Relaxed structures from a DFT study of the reaction Si-N + HCl → Si-Cl + H-N of one molecule with one Si-N bond in amorphous Si4O5N2

They can include metastable forms, forms that only their symmetry keeps from distorting, and reference structures, such as a clean host or a free molecule. Many lattices were held, and may come from another functional. Learned potentials proposed many of the starting structures, and made any amorphous part.

A cell of the film with the gas or its products, at a minimum along the reaction's path (1 Cl, 1 H, 20 N, 50 O and 40 Si atoms), relaxed in r2SCAN+rVV10:
112
Lattice="11.5754 -0.0399 0.2041 -0.0436 11.2367 -0.0769 0.205 -0.0752 11.602" pbc="T T T"
N 1.126 5.174 0.24
Si 11.459 6.314 0.223
O 4.79 6.059 0.319
O 0.633 7.785 0.348
O 3.177 8.81 0.281
O 8.906 8.027 0.386
O 8.918 1.299 0.522
Si 10.375 0.597 0.658
O 6.298 0.992 1.01
Si 1.941 8.335 1.194
O 6.051 8.826 1.35
N 10.261 6.001 1.493
Si 2.387 0.133 1.737
Si 4.128 6.052 1.806
Si 9.41 7.5 1.835
Si 1.801 5.43 1.868
N 2.629 6.936 1.928
N 1.424 9.844 1.938
O 3.933 11.115 1.938
O 11.077 3.188 1.99
N 3.242 4.513 2.148
N 10.951 0.425 2.278
Si 5.273 0.831 2.267
O 10.422 8.721 2.347
N 1.885 1.711 2.38
Si 0.167 1.944 2.634
Si 10.682 4.693 2.577
Si 6.387 7.898 2.636
Si 11.376 10.015 2.635
O 4.64 2.268 2.676
O 5.317 6.662 2.731
Si 3.166 2.922 2.92
N 8.053 7.342 2.858
N 0.589 5.348 3.072
O 6.084 0.14 3.464
O 9.636 4.356 3.797
N 6.477 8.769 4.135
O 11.447 10.08 4.272
N 11.425 2.393 4.483
Si 8.002 8.009 4.458
N 2.759 3.093 4.584
O 9.05 9.21 4.617
Si 6.234 10.372 4.632
H 1.294 10.518 4.556
Si 0.547 5.878 4.705
Cl 2.566 10.775 4.739
O 8.676 2.04 4.79
Si 9.871 3.14 4.867
Si 1.139 3.037 5.237
O 10.623 6.524 5.279
Si 10.256 9.952 5.345
N 1.354 7.171 5.49
O 7.421 11.068 5.504
O 0.721 4.566 5.633
O 8.066 6.978 5.693
O 5.061 10.402 5.731
O 9.99 0.156 6.004
Si 8.557 0.915 5.978
O 4.576 1.706 6.141
Si 3.327 2.721 6.182
O 9.842 3.629 6.425
Si 11.337 7.523 6.378
O 10.718 8.992 6.528
N 1.697 2.322 6.697
Si 4.857 0.318 6.905
Si 1.891 7.256 7.122
O 3.8 3.875 7.229
O 2.618 8.681 7.185
Si 7.989 6.693 7.277
N 8.445 1.601 7.539
O 7.188 5.32 7.561
O 2.821 6.142 7.749
O 3.506 11.134 7.657
N 0.286 7.294 7.791
Si 9.568 2.881 7.86
O 7.123 7.909 7.875
O 6.069 0.429 7.966
O 9.404 6.626 8.067
Si 3.437 9.612 8.162
Si 1.031 2.484 8.267
O 4.956 9.102 8.341
O 10.98 2.369 8.427
O 6.339 2.986 8.433
Si 3.002 4.68 8.386
Si 7.06 1.537 8.552
Si 7.223 4.286 8.808
O 8.795 3.827 8.947
Si 5.902 7.955 8.909
N 1.546 3.96 9.004
Si 10.554 7.238 9.081
O 1.61 1.262 9.193
O 5.046 6.621 9.153
O 9.869 8.631 9.639
O 2.765 9.617 9.606
N 3.671 4.694 9.983
O 7.396 1.329 10.12
O 6.571 4.862 10.175
Si 5.083 5.534 10.373
O 10.967 6.318 10.368
O 6.521 8.134 10.393
Si 2.169 4.139 10.645
Si 1.683 1.299 10.809
Si 9.312 9.256 11.043
Si 3.498 10.057 10.969
O 5.123 10.272 10.962
N 7.854 10.191 11.224
O 2.358 2.687 11.307
O 11.693 1.339 11.448
Si 6.385 9.338 11.44
Si 7.715 0.647 11.548
N 2.598 0.117 11.602
O 10.476 10.252 11.58

A cell of the film after the reaction (1 Cl, 1 H, 20 N, 50 O and 40 Si atoms), relaxed in r2SCAN+rVV10:
112
Lattice="11.5754 -0.0399 0.2041 -0.0436 11.2367 -0.0769 0.205 -0.0752 11.602" pbc="T T T"
Si 11.471 6.306 0.237
O 3.182 8.791 0.201
N 1.14 5.172 0.268
O 4.901 6.071 0.34
O 0.655 7.774 0.346
O 8.886 7.983 0.376
O 8.944 1.255 0.514
Si 10.397 0.536 0.642
O 6.301 1.001 0.965
Si 1.981 8.326 1.166
O 6.026 8.801 1.331
N 10.269 5.981 1.506
Si 2.436 0.12 1.766
Si 4.172 6.049 1.798
Si 9.403 7.48 1.83
Si 1.842 5.438 1.876
N 2.678 6.939 1.902
N 1.487 9.819 1.945
O 11.121 3.165 2.021
O 3.971 11.107 2.021
N 3.291 4.522 2.124
N 11.005 0.363 2.258
Si 5.325 0.835 2.258
N 1.94 1.752 2.339
O 10.43 8.7 2.285
Si 0.224 1.885 2.53
Si 10.729 4.686 2.576
Si 6.378 7.895 2.629
O 4.702 2.279 2.655
Si 11.433 9.944 2.652
O 5.329 6.649 2.762
Si 3.24 2.951 2.923
N 8.039 7.332 2.851
N 0.628 5.33 3.065
O 6.223 0.147 3.396
O 9.69 4.288 3.791
N 6.449 8.76 4.136
O 11.459 9.893 4.256
N 11.362 2.14 4.504
Si 7.97 7.981 4.46
N 2.877 3.176 4.59
O 9.018 9.173 4.606
Si 6.229 10.385 4.59
O 8.692 1.965 4.81
Si 0.567 5.672 4.752
H 11.184 1.181 4.854
Si 9.836 3.117 4.896
Cl 1.93 0.387 4.98
Si 1.303 2.694 5.225
O 10.638 6.324 5.329
Si 10.29 9.817 5.317
O 0.602 4.225 5.44
O 7.409 11.003 5.536
N 1.368 6.936 5.584
O 4.95 10.556 5.553
O 8.06 6.927 5.678
O 10.026 0.057 5.944
Si 8.582 0.82 5.989
O 4.676 1.878 6.241
Si 3.456 2.931 6.229
O 9.778 3.596 6.438
Si 11.322 7.352 6.405
O 10.676 8.82 6.494
Si 4.837 0.39 6.831
N 1.885 2.49 6.817
O 2.504 8.74 7.124
O 3.897 4.131 7.237
Si 1.875 7.259 7.189
Si 7.986 6.656 7.271
N 8.51 1.502 7.555
O 7.214 5.271 7.577
O 3.51 11.15 7.584
N 0.269 7.246 7.833
O 7.117 7.884 7.84
O 6.072 0.382 7.897
Si 9.603 2.82 7.874
O 2.844 6.305 7.995
O 9.398 6.586 8.068
Si 3.401 9.631 8.084
Si 1.118 2.563 8.311
O 4.884 9.004 8.251
O 11.068 2.389 8.372
O 6.388 2.927 8.409
Si 7.08 1.462 8.521
Si 3.063 4.786 8.472
Si 7.262 4.224 8.814
Si 5.884 7.925 8.865
O 8.83 3.755 8.962
N 1.6 4.033 9.063
O 5.146 6.531 9.147
Si 10.531 7.207 9.101
O 1.652 1.312 9.229
O 9.83 8.597 9.63
O 2.768 9.688 9.551
O 7.415 1.261 10.089
N 3.736 4.685 10.063
O 6.634 4.776 10.203
O 6.491 8.159 10.345
Si 5.172 5.496 10.409
O 10.946 6.302 10.399
Si 2.218 4.152 10.699
Si 1.719 1.307 10.841
Si 3.502 10.065 10.928
O 5.126 10.283 10.945
Si 9.298 9.217 11.042
N 7.855 10.16 11.244
O 2.376 2.695 11.349
Si 6.371 9.329 11.425
Si 7.731 0.617 11.534
O 11.72 1.315 11.474
O 10.486 10.209 11.538
N 2.638 0.12 11.627

A cell of the film with the gas or its products, at a minimum along the reaction's path (1 Cl, 1 H, 20 N, 50 O and 40 Si atoms), relaxed in r2SCAN+rVV10:
112
Lattice="11.5754 -0.0399 0.2041 -0.0436 11.2367 -0.0769 0.205 -0.0752 11.602" pbc="T T T"
Si -0.015 6.335 0.052
N 1.222 5.148 0.273
O 4.886 6.034 0.336
O 3.261 8.775 0.274
O 0.739 7.765 0.377
O 9.033 8.005 0.435
O 8.996 1.25 0.549
Si 10.468 0.55 0.696
O 6.365 0.965 0.996
Si 2.049 8.307 1.224
Cl 7.451 4.059 1.444
O 6.15 8.771 1.37
N 10.383 5.986 1.537
Si 2.493 0.098 1.766
H 8.063 2.989 1.802
Si 4.237 6.017 1.83
Si 1.904 5.402 1.899
Si 9.543 7.488 1.887
O 11.17 3.148 2.022
N 2.738 6.907 1.956
N 1.563 9.814 2
O 4.028 11.076 2.034
N 3.344 4.481 2.171
N 11.053 0.382 2.312
Si 5.376 0.809 2.283
N 1.985 1.658 2.439
O 10.57 8.694 2.409
Si 10.783 4.66 2.606
Si 0.258 1.9 2.671
O 4.73 2.232 2.72
Si 6.504 7.858 2.665
Si 11.521 9.99 2.735
O 5.431 6.622 2.754
N 8.176 7.339 2.897
Si 3.26 2.897 2.952
N 0.695 5.3 3.106
O 6.264 0.126 3.429
O 9.737 4.317 3.827
O 0.053 10.145 4.146
N 6.579 8.748 4.156
N 11.501 2.35 4.513
Si 8.126 8.03 4.485
N 2.819 3.084 4.607
O 9.17 9.24 4.621
Si 6.31 10.357 4.611
Si 0.628 5.843 4.732
O 8.745 1.992 4.794
Si 9.945 3.091 4.889
Si 1.202 3.011 5.266
O 10.706 6.498 5.288
Si 10.4 9.957 5.363
N 1.436 7.135 5.511
O 5.025 10.436 5.586
O 7.456 11.03 5.555
O 0.78 4.534 5.673
O 8.187 7.001 5.723
O 10.061 0.139 6.041
Si 8.619 0.871 5.993
O 4.634 1.711 6.108
Si 3.392 2.724 6.201
O 9.911 3.574 6.447
Si 11.414 7.502 6.388
O 10.788 8.964 6.551
N 1.772 2.291 6.722
Si 4.891 0.301 6.832
Si 1.957 7.217 7.145
O 2.691 8.639 7.204
O 3.875 3.854 7.261
Si 8.07 6.664 7.293
N 8.494 1.563 7.549
O 7.273 5.276 7.53
O 3.526 11.093 7.551
O 2.881 6.105 7.777
N 0.351 7.257 7.804
O 6.084 0.415 7.922
Si 9.631 2.83 7.883
O 7.178 7.862 7.887
O 9.464 6.582 8.117
Si 3.512 9.601 8.146
Si 1.102 2.445 8.297
O 5.042 9.113 8.327
Si 3.069 4.65 8.42
Si 7.098 1.493 8.544
O 11.049 2.325 8.453
O 6.396 2.954 8.458
Si 7.29 4.259 8.797
Si 5.961 7.947 8.918
O 8.856 3.786 8.959
N 1.62 3.919 9.039
Si 10.63 7.198 9.108
O 1.694 1.228 9.226
O 5.062 6.646 9.185
O 2.869 9.65 9.602
O 9.949 8.593 9.666
N 3.748 4.669 10.009
O 7.455 1.249 10.106
O 6.636 4.887 10.134
Si 5.149 5.533 10.381
O 11.07 6.294 10.399
O 6.603 8.11 10.395
Si 2.252 4.108 10.678
Si 1.773 1.268 10.844
Si 3.596 10.033 10.982
O 5.22 10.237 10.997
Si 9.41 9.22 11.073
O 0.21 1.343 11.286
O 2.444 2.657 11.345
N 7.948 10.146 11.254
Si 7.791 0.6 11.546
Si 6.48 9.293 11.466
N 2.71 0.096 11.637
O 10.574 10.222 11.59

A cell of the film after the reaction (1 Cl, 1 H, 20 N, 50 O and 40 Si atoms), relaxed in r2SCAN+rVV10:
112
Lattice="11.5754 -0.0399 0.2041 -0.0436 11.2367 -0.0769 0.205 -0.0752 11.602" pbc="T T T"
N 2.438 0.112 0.063
Si 11.304 6.071 0.225
O 3.118 8.68 0.234
N 1.179 4.964 0.386
O 4.85 5.98 0.364
O 8.969 8.005 0.449
O 0.664 7.49 0.53
O 8.942 1.249 0.578
H 0.629 4.098 0.601
Si 10.401 0.544 0.739
O 6.284 0.989 1.021
Si 1.938 8.207 1.234
O 6.044 8.741 1.396
N 10.264 5.975 1.67
Si 2.437 0.038 1.791
Si 4.217 5.969 1.863
Si 9.475 7.5 1.915
Si 1.887 5.399 2.04
N 2.733 6.869 2.002
N 1.494 9.751 2.003
O 11.186 3.159 2.109
O 3.974 11.043 2.066
N 3.312 4.446 2.245
Si 5.321 0.783 2.314
N 10.995 0.368 2.356
O 10.493 8.706 2.424
N 1.939 1.611 2.469
Si 0.219 1.862 2.726
Si 10.682 4.656 2.701
Si 6.429 7.846 2.694
O 4.683 2.204 2.767
O 5.408 6.567 2.786
Si 11.464 9.971 2.754
N 8.099 7.362 2.916
Si 3.209 2.85 2.994
N 0.631 5.281 3.172
O 6.216 0.103 3.454
O 9.636 4.253 3.879
N 6.476 8.734 4.191
O 11.576 10.085 4.373
Si 8.047 8.062 4.494
N 11.445 2.305 4.566
N 2.755 3.046 4.635
O 9.072 9.297 4.567
Si 6.227 10.345 4.648
O 8.664 1.94 4.837
Si 0.57 5.805 4.801
Si 9.873 3.022 4.925
Si 1.147 2.97 5.312
O 10.635 6.423 5.341
Si 10.313 9.955 5.345
N 1.358 7.129 5.528
O 4.937 10.463 5.613
O 7.372 10.993 5.613
O 0.752 4.498 5.736
O 8.149 7.051 5.741
Si 8.544 0.828 6.043
O 9.999 0.121 6.069
O 4.612 1.746 6.171
Si 3.35 2.734 6.226
Si 11.323 7.49 6.388
O 9.861 3.532 6.464
O 10.626 8.919 6.512
N 1.748 2.258 6.759
Si 4.842 0.32 6.875
O 3.813 3.942 7.211
Si 1.877 7.28 7.159
O 2.65 8.684 7.159
Si 8.013 6.711 7.31
O 7.206 5.325 7.542
N 8.442 1.521 7.595
O 3.473 11.126 7.595
O 2.781 6.174 7.845
N 0.279 7.365 7.802
Si 9.581 2.794 7.896
O 7.107 7.906 7.888
O 6.029 0.407 7.972
O 9.408 6.65 8.132
Si 3.443 9.62 8.152
Si 1.056 2.413 8.319
O 11.008 2.296 8.449
O 6.33 2.957 8.443
Si 3.022 4.697 8.402
O 4.964 9.12 8.365
Si 7.04 1.496 8.583
Si 7.228 4.265 8.772
O 8.773 3.777 8.897
Si 5.909 7.968 8.94
N 1.626 3.884 9.034
Si 10.549 7.368 9.096
O 5.036 6.646 9.207
O 1.617 1.191 9.257
O 9.769 8.725 9.624
O 2.766 9.635 9.593
N 3.728 4.686 9.999
O 6.605 4.863 10.146
O 7.383 1.277 10.152
Si 5.137 5.534 10.398
O 11.1 6.67 10.42
O 6.558 8.12 10.415
Si 2.298 4.028 10.634
Si 1.717 1.208 10.87
Si 3.492 9.961 10.989
O 5.111 10.187 11.036
Cl 10.512 4.115 11.077
Si 9.316 9.242 11.103
O 2.441 2.596 11.338
N 7.855 10.163 11.322
Si 6.4 9.287 11.503
Si 7.727 0.622 11.593
O 11.755 1.273 11.56
O 10.501 10.216 11.631

A cell of the film with the gas or its products, at a minimum along the reaction's path (1 Cl, 1 H, 20 N, 50 O and 40 Si atoms), relaxed in r2SCAN+rVV10:
112
Lattice="11.6314 -0.2561 0.1706 -0.2457 10.8403 -0.216 0.1691 -0.2202 11.2723" pbc="T T T"
O 3.555 6.353 0.109
Si 8.27 3.316 0.158
O 6.8 9.85 0.23
N 11.261 9.113 0.482
N 8.374 8.068 0.665
O 7.896 4.755 0.848
O 5.29 1.042 0.925
O 2.074 8.259 0.867
O 10.787 0.781 0.979
O 5.378 4.918 1.054
N 2.661 1.903 1.308
Si 9.877 8.493 1.338
O 8.938 2.442 1.356
Si 3.03 7.096 1.457
Si 0.659 8.715 1.529
Si 7.614 9.414 1.602
O 0.098 3.091 1.846
Si 6.737 4.999 1.932
Si 4.126 1.382 2.01
Si 10.355 1.923 2.002
N 10.902 7.451 2.234
Si 1.544 2.6 2.439
O 2.035 6.296 2.436
O 4.273 7.51 2.442
N 9.1 9.714 2.369
O 6.687 6.443 2.657
O 6.471 9.614 2.715
N 1.098 9.574 2.906
O 3.782 0.136 3.032
O 4.568 2.614 2.964
O 6.858 3.858 3.063
O 2.05 3.926 3.274
Si 5.348 6.872 3.483
O 6.67 1.311 3.616
N 10.18 1.382 3.608
Si 1.436 5.382 3.607
N 1.406 1.401 3.651
O 11.445 5.189 3.672
Si 10.692 6.639 3.711
Si 2.352 -0.052 3.788
Si 5.956 2.738 3.782
Si 9.622 -0.229 4.01
Si 6.754 -0.194 4.172
O 4.727 5.544 4.243
O 9.155 6.38 4.189
Si 0.349 9.421 4.469
O 5.878 7.846 4.646
Si 11.545 1.129 4.67
H 2.876 3.437 4.727
N -0.103 7.82 4.753
N 10.751 10.33 4.792
N 7.986 10.54 4.808
O 5.267 10.309 4.915
O 1.75 5.92 5.132
N 1.809 10.129 5.207
N 5.663 3.174 5.407
O 6.935 5.599 5.521
Si 5.482 4.91 5.563
Si 8.509 5.818 5.577
Si 5.295 8.892 5.708
O 0.06 2.318 5.797
O 9.148 4.37 5.899
Si 0.797 6.978 5.946
Cl 2.784 3.111 5.982
O 3.803 8.475 6.029
O 9.084 1.871 6.42
Si 8.228 0.523 6.54
Si 2.514 9.298 6.549
O 6.76 1.122 6.79
Si 5.458 2.075 6.751
O 8.831 6.827 6.804
O 4.739 5.373 6.926
O 1.512 8.071 6.889
O 4.327 0.94 7.119
Si 9.068 3.328 7.119
O 11.347 6.069 7.119
O 6.15 9.004 7.057
Si 11.527 1.976 7.578
N 8.35 10.43 7.728
Si 10.099 6.88 7.814
O 11.156 0.398 7.855
N 10.478 3.262 8.034
O 10.364 8.478 8.04
O 2.925 9.948 8.009
N 5.336 3.043 8.123
O 1.253 2.6 8.223
O 7.873 3.738 8.168
Si 4.517 4.543 8.308
Si 6.89 9.694 8.327
Si 9.957 10.067 8.272
Si 4.29 0.237 8.611
O 2.954 4.619 8.691
O 9.856 5.863 9.091
Si 6.592 3.51 9.175
Si 1.672 3.803 9.244
O 7.45 8.449 9.236
N 5.926 -0.126 9.29
Si 10.507 4.363 9.35
O 0.44 4.8 9.572
N 5.601 4.915 9.609
O 10.177 10.272 9.858
N 4.005 1.19 10.031
O 1.398 0.425 10.538
N 7 2.428 10.506
O 9.644 3.57 10.47
Si 5.716 1.074 10.591
O 2.044 3.049 10.603
Si 7.297 8.142 10.805
Si 2.556 1.54 10.891
Si 5.261 5.703 11.066
O 6.132 7.073 11.088
Si 11.592 -0.442 11.194

A cell of the film with the gas or its products, at a minimum along the reaction's path (1 Cl, 1 H, 20 N, 50 O and 40 Si atoms), relaxed in r2SCAN+rVV10:
112
Lattice="11.6314 -0.2561 0.1706 -0.2457 10.8403 -0.216 0.1691 -0.2202 11.2723" pbc="T T T"
Si 8.228 3.338 0.133
O 3.545 6.39 0.085
O 6.822 9.817 0.199
N 11.245 9.167 0.541
O 7.862 4.822 0.74
N 8.385 8.053 0.679
O 10.616 0.798 0.931
O 2.031 8.245 0.87
O 5.302 0.97 0.984
O 5.368 4.978 1.047
N 2.65 1.901 1.325
O 8.891 2.533 1.387
Si 9.874 8.493 1.375
Si 3.029 7.115 1.451
Si 0.656 8.745 1.568
Si 7.605 9.416 1.595
O 0.081 3.043 1.835
Si 6.756 5.117 1.867
Si 4.119 1.39 2.02
Si 10.301 1.933 2.006
N 10.917 7.46 2.256
O 4.292 7.636 2.36
N 9.069 9.679 2.413
Si 1.526 2.583 2.466
O 2.136 6.281 2.498
O 6.694 6.557 2.604
O 6.442 9.743 2.663
O 4.657 2.683 2.835
O 6.945 3.993 3.016
N 1.138 9.549 2.966
O 3.777 0.21 3.111
O 2.051 3.88 3.299
Si 5.356 7.027 3.419
N 1.354 1.361 3.641
O 6.753 1.429 3.643
N 10.142 1.366 3.611
Si 6.03 2.848 3.649
Si 1.487 5.338 3.633
O 11.493 5.184 3.658
Si 10.729 6.623 3.719
Si 2.349 -0.041 3.86
Si 9.593 -0.244 4.042
Si 6.746 -0.104 4.15
O 4.705 5.734 4.208
O 9.184 6.36 4.18
Si 0.35 9.405 4.516
O 5.89 7.984 4.595
Si 11.514 1.12 4.67
N -0.084 7.792 4.778
N 10.734 10.313 4.804
N 7.943 10.558 4.825
O 5.243 10.406 4.881
H 4.465 3.285 5.017
N 5.494 3.358 5.236
O 1.751 5.841 5.182
N 1.788 10.114 5.286
Si 5.457 5.107 5.518
O 6.92 5.724 5.513
Si 8.511 5.84 5.566
Si 5.294 8.997 5.695
O 0.081 2.347 5.772
Cl 3.125 2.312 5.944
O 9.028 4.346 5.876
Si 0.807 6.928 5.965
O 3.827 8.528 6.049
O 9.077 1.863 6.44
Si 8.114 0.583 6.538
O 6.676 1.325 6.626
Si 2.508 9.264 6.629
Si 5.142 1.938 6.755
O 8.836 6.825 6.8
O 4.67 5.388 6.891
O 1.548 7.992 6.908
O 6.167 9.044 7.041
Si 8.997 3.327 7.121
O 11.332 6.058 7.139
O 4.484 0.53 7.301
Si 11.48 2.016 7.547
N 8.287 10.495 7.735
O 11.107 0.443 7.842
Si 10.095 6.901 7.817
N 10.433 3.314 7.996
O 10.337 8.514 7.981
N 5.188 2.994 8.08
O 1.2 2.631 8.195
O 7.774 3.69 8.152
O 2.858 9.762 8.182
Si 9.917 10.103 8.243
Si 4.43 4.527 8.262
Si 6.905 9.658 8.353
O 2.863 4.67 8.596
Si 4.289 -0.014 8.8
Si 6.48 3.433 9.137
O 9.842 5.893 9.105
Si 1.643 3.807 9.22
O 7.532 8.405 9.208
Si 10.475 4.376 9.342
N 5.944 -0.271 9.43
O 0.399 4.768 9.613
N 5.515 4.86 9.574
O 10.162 10.239 9.832
N 4.001 1.061 10.112
O 9.598 3.542 10.424
N 6.938 2.396 10.502
O 2.144 3.055 10.541
O 1.329 0.485 10.575
Si 5.723 0.992 10.654
Si 7.34 8.11 10.782
Si 2.551 1.532 10.911
Si 5.234 5.705 11.017
O 6.159 7.04 11.002
Si 11.531 -0.416 11.205

A cell of the film after the reaction (1 Cl, 1 H, 20 N, 50 O and 40 Si atoms), relaxed in r2SCAN+rVV10:
112
Lattice="11.6314 -0.2561 0.1706 -0.2457 10.8403 -0.216 0.1691 -0.2202 11.2723" pbc="T T T"
Si 8.236 3.333 0.119
O 3.526 6.362 0.079
O 6.791 9.819 0.213
N 11.241 9.156 0.533
O 7.869 4.818 0.725
N 8.371 8.056 0.673
O 2.026 8.237 0.871
O 10.641 0.79 0.952
O 5.303 1.039 0.995
O 5.364 4.954 1.023
N 2.659 1.948 1.334
O 8.895 2.521 1.369
Si 3.005 7.086 1.443
Si 9.864 8.497 1.368
Si 0.649 8.739 1.569
Si 7.592 9.405 1.598
O 0.072 3.061 1.831
Si 6.75 5.081 1.847
Si 4.117 1.429 2.045
Si 10.301 1.938 2.002
N 10.901 7.465 2.262
O 4.272 7.564 2.367
N 9.061 9.692 2.4
Si 1.518 2.605 2.468
O 2.085 6.273 2.482
O 6.687 6.51 2.608
O 6.433 9.666 2.685
O 4.618 2.697 2.935
O 6.938 3.927 2.962
N 1.134 9.553 2.962
O 3.77 0.21 3.092
O 2.015 3.892 3.322
Si 5.336 6.949 3.419
N 1.348 1.369 3.629
O 6.708 1.364 3.595
N 10.131 1.38 3.609
Si 1.459 5.351 3.648
Si 6.032 2.809 3.665
O 11.463 5.197 3.693
Si 10.71 6.642 3.733
Si 2.345 -0.031 3.849
Si 9.584 -0.234 4.031
Si 6.727 -0.152 4.149
O 4.725 5.605 4.173
O 9.165 6.386 4.201
Si 0.345 9.422 4.512
O 5.811 7.921 4.603
Si 11.509 1.127 4.657
N -0.1 7.816 4.784
N 10.725 10.326 4.795
N 7.936 10.553 4.818
O 5.227 10.363 4.882
O 1.751 5.883 5.182
N 1.782 10.142 5.28
N 5.95 3.317 5.355
Si 5.472 5.05 5.511
O 6.898 5.781 5.532
H 6.952 3.348 5.6
Si 8.49 5.872 5.586
Cl 3.365 2.541 5.719
Si 5.265 8.959 5.702
O 0.077 2.352 5.759
O 8.984 4.358 5.887
Si 0.798 6.958 5.969
O 3.796 8.528 6.084
O 9.027 1.88 6.422
Si 8.113 0.56 6.541
Si 2.488 9.299 6.639
O 6.645 1.212 6.689
Si 5.157 1.965 6.716
O 8.835 6.838 6.826
O 4.663 5.35 6.861
O 1.509 8.039 6.918
O 6.159 9.03 7.035
Si 9.015 3.33 7.131
O 11.329 6.065 7.137
O 4.37 0.621 7.276
Si 11.509 2.012 7.534
N 8.297 10.48 7.734
O 11.11 0.447 7.834
Si 10.101 6.906 7.832
N 10.455 3.308 7.988
O 10.345 8.515 8.008
N 5.216 2.992 8.072
O 1.243 2.633 8.152
O 7.792 3.697 8.159
Si 4.443 4.514 8.249
O 2.843 9.799 8.188
Si 6.889 9.667 8.344
Si 9.925 10.106 8.25
O 2.882 4.668 8.596
Si 4.268 0.042 8.775
Si 6.49 3.438 9.136
O 9.851 5.885 9.111
Si 1.658 3.804 9.2
O 7.502 8.418 9.216
Si 10.489 4.371 9.338
N 5.928 -0.236 9.399
O 0.415 4.768 9.588
N 5.524 4.868 9.56
O 10.174 10.267 9.836
N 4.001 1.088 10.118
O 9.616 3.532 10.416
N 6.95 2.401 10.494
O 2.12 3.054 10.534
O 1.346 0.48 10.596
Si 5.716 1.014 10.652
Si 7.313 8.116 10.786
Si 2.554 1.545 10.923
Si 5.223 5.698 11.007
O 6.135 7.043 11.012
Si 11.543 -0.417 11.213
